First-principles data

compound  symmetry  system  method  result
CuAlSSe  No. 24  -  optB88-vdW  volume per atom 20.4 A^3/atom
Cu3Au-type Pt3Ge  -  -  LAK  theoretical bandgap energy 0.00 eV
Sc2Au3Ag  No. 99  -  PBEsol  ρ(300 K) 10.6 μΩ-cm
CoPd5  No. 189  -  SevenNet-0 (machine-learned potential)  wavenumber of the lowest-lying optical phonon at the Brillouin zone centre (negative if imaginary) 82.27 cm-1
RbSnTe2F  P21/m  on the lattice of RbSnSe2F  WC  mean density of states in a window of roughly ±0.2 eV centred on EF 0.247 states/eV per atom
MgNb2Ir3  No. 123  -  PBEsol+DMFT  largest long-lived d-shell local moment in the paramagnetic state 0.117 Bohr magnetons; max. instantaneous d moment 1.710 Bohr magnetons; quasiparticle mass enhancement 1.076
Sr2CdSi  No. 38  -  HSE06  transverse elastic wave velocity in the polycrystal 2.283 km/s; Debye temperature from elastic constants 236.6 K
NiCuAl2  No. 160  -  HSE06  mean density of states in a window of roughly ±0.2 eV centred on EF 0.260 states/eV per atom